DFT results

orthorhombic Ba2SiS4 (Ama2)
functional: DFT-HSE06
calculated smallest direct gap: 4.359 eV